r2SCAN+rVV10 predicts that Zr(Hf) substitutional point defect at the 180° domain wall with (010) wall plane in FE orthorhombic Pca2_1 HfO2 (with the tetragonal pattern reversed and the polar layers in register, which is locally Pbca, at -2% biaxial strain across the polar axis, charge 0, defect at (0, 0, 0) of the non-polar parent's cell, one defect per 52 Å² of wall) (remark: not checked against measurements) has a binding energy between defect and domain wall, Eb > 0 for attraction of 0.002 eV and an abs(ΔE) between the two domains of 0.000 eV.
HSE06 on r2SCAN+rVV10 geometries predicts that Sc substituting for Al at the 180° domain wall on (10-10) in wurtzite AlN (defect of charge 0 at the zigzag IDB*, one per 93 Å² of wall, crystal biaxially strained by +2% in the basal plane) (remark: not checked against measurements) has a binding energy between defect and domain wall, Eb > 0 for attraction of 0.133 eV and an abs(ΔE) between the two domains of 0.000 eV.
PBEsol on r2SCAN+rVV10 geometries gives a substitutional Nb atom occupying the Ta site at the (11-20) wall between 180° domains in R3c LiTaO3 (Y wall, defect charged 0, at (0.5, 0.5, 0.5) of the rhombohedral cell of the unpolarized parent, 81 Å² of wall for each defect) (remark: not checked against measurements) a binding energy between defect and domain wall, Eb > 0 for attraction of -0.006 eV and an abs(ΔE) between the two domains of 0.001 eV.
PBEsol on r2SCAN+rVV10 geometries gives Y in place of Al at the 180° domain wall on (21-30) in wurtzite AlN (an IDB* with a kink every 2½ cells, whose step moves those kinks, charge 0, one defect per 123 Å² of wall) (remark: not checked against measurements) a binding energy between defect and domain wall, Eb > 0 for attraction of 0.100 eV and an abs(ΔE) between the two domains of 0.000 eV.
r2SCAN on r2SCAN+rVV10 geometries gives Sc substituting for Al paired with O substituting for N at the 180° domain wall on (10-10) in wurtzite AlN (zigzag polarity-inversion boundary IDB*, defect charge +1, crystal coordinates (0.333, 0.667, 0) and (-0.333, 0.333, 0) on the nonpolar parent's axes, one defect per 185 Å² of interface) (remark: not checked against measurements; uncorrected for its images' field, which can attract the wall) a binding energy between defect and domain wall, Eb > 0 for attraction of 0.220 eV and an abs(ΔE) between the two domains of 0.000 eV.
r2SCAN on r2SCAN+rVV10 geometries gives As in place of N at the 180° domain wall on (10-10) in wurtzite AlN (the zigzag inversion boundary IDB*, charge 0, one defect per 93 Å² of wall) (remark: not checked against measurements) a binding energy between defect and domain wall, Eb > 0 for attraction of 0.038 eV and an abs(ΔE) between the two domains of 0.000 eV.
PBEsol on r2SCAN+rVV10 geometries gives Nd substituting for Al at the 180° domain wall on (10-10) in wurtzite AlN (IDB* zigzag wall, q = 0, 93 Å² of wall per defect) (remark: not checked against measurements) a binding energy between defect and domain wall, Eb > 0 for attraction of 0.034 eV and an abs(ΔE) between the two domains of 0.000 eV.
r2SCAN+rVV10 predicts that Al(Hf) substitutional point defect at the 180° domain wall with (100) wall plane in FE orthorhombic Pca2_1 HfO2 (with the tetragonal pattern reversed and the polar layers in register, charge -1, defect at (0, 0, 0) of the non-polar parent's cell, one defect per 51 Å² of wall) (remark: not checked against measurements; the wall slides freely from some places; the wall is held partway through a step, so it depends on the defects' spacing; uncorrected for its images' field, which can attract the wall) has a binding energy between defect and domain wall, Eb > 0 for attraction of 0.297 eV.